DFT results

According to PBEsol, the (0 1 0) surface plane of Sn2GeSi (space group Pm, #6) (10.6 Å layer with hydrogen surface passivation) has a VBM depth below vacuum of 4.56 eV.

At the HISS level, the (1 0 0) surface plane of Ga4InP2As3 (space group I-4m2, #119) (8.0 Å thick layer) shows a theoretical minimum direct band gap of 2.241 eV.

At the revTPSS level, Zn2SnSe4 (space group P-42m) shows a volume of 24.9 Å3/atom.

According to TM, the (1 0 1) surface plane of RuK2Cl4Br2 (space group I4/mmm, #139) (11.4 Å thick layer) has a total magnetic moment per atom of 0.22 Bohr magnetons per atom.

At the r2SCAN-L level, Pt8Hf (space group I4/mmm, #139) shows a near-Fermi-level density of states (DOS, window half-width ≈ 0.4 eV) of 0.857 states/eV per atom.

At the r²SCAN level, Ga_In (site 2 of 3) in Al2In3PSb4 (space group Cm, #8) (1 in every 9 substituted) shows a theoretical largest energy gap near the Fermi level of 0.605 eV and a theoretical HOMO-LUMO gap of 0.605 eV.

At the HSE06 level, Mg_Ag in AgPd6Hf (space group P4/mmm, #123) (1 in every 4 substituted) (remark: doubtful: it includes the strain energy of another functional's geometry) shows a substitution energy of -2.07 eV.

At the r2SCAN+SOC level, Al3CuPd4 (space group P4/mmm, #123) shows a theoretical band gap of 0.00 eV.